With DFT-PBEsol, we obtain for MgAgBO3 (C2/c, no. 15) (constrained to the NaMgBO3 lattice) a minimum optical phonon frequency ω_min at the Γ point (imaginary modes negative) of -182.3 1/cm, a ⟨ε_∞⟩ of 4.047 and a directionally averaged long-wavelength refractive index of 2.012.
Calculations on Mo2SSe2Te (P3m1, no. 156) (at 4 gigapascals) with PET-OMAD-S+D3(BJ) (machine-learned potential) yield a minimum optical phonon frequency ω_min at the Γ point (imaginary modes negative) of 44.09 1/cm.
With PET-OMAD-S (machine-learned potential), we obtain for LaCsS2 (R-3m, no. 166) ((0001) in-plane biaxial strain of +3%) a minimum optical phonon frequency ω_min at the Γ point (imaginary modes negative) of 54.66 1/cm.
Calculations on trigonal Se (P3121, no. 152) with PET-OMat-S (machine-learned potential) yield a minimum optical phonon frequency ω_min at the Γ point (imaginary modes negative) of 83.53 1/cm.